Calculated properties

transition-state theory on RPBE run on lone Au ad-atom on Ni(111) (remark: the same calculation in r2SCAN+rVV10 missed its lab check on barriers; only a scale, as the barrier is under 3 kT) finished: rate per path of hopping in the easiest direction (25 °C) = 5e+10 s⁻¹, rate per path of hopping in the easiest direction (100 °C) = 9.2e+10 s⁻¹, rate per path of hopping in the easiest direction (250 °C) = 1.8e+11 s⁻¹, rate per path of hopping in the easiest direction (400 °C) = 2.7e+11 s⁻¹
r2SCAN+rVV10 run on one Ti atom on an unsupported 1H-MoS₂ monolayer in which a single Mo is replaced with Re (remark: this method missed its lab check; a lower state that displaces an atom of the sheet isn't counted) finished: binding energy (at its deepest site, against the free atom, positive if bound) = 3.00 eV, energy relative to bulk Ti (at its deepest site) = 1.88 eV, energy relative to an adatom on the pristine sheet (at its deepest site) = -0.55 eV